Simulation summary

* cadmium-doped AlSb (F-43m) with a dopant concentration of 2.7×10²⁰ atoms/cm³ (1.56% of the aluminum replaced), ordered neutral dopants, r2SCAN+rVV10 lattice parameters of the pristine host, spin-orbit coupling neglected: TASK on r2SCAN geometries (remark: the same calculation in HSE06 missed its lab check) calculated doping-induced band gap change between the host-like band edges -0.064 eV
* W-doped cubic SrTiO3 (Pm-3m) with 3.7% of the Ti sites substituted (6.2×10²⁰ cm⁻³), periodic charge-neutral doping, pristine r2SCAN lattice constants, SOC not included: TASK on r2SCAN geometries (remark: the same calculation in HSE06 missed its lab check) calculated doping-induced band gap change between the host-like band edges 0.037 eV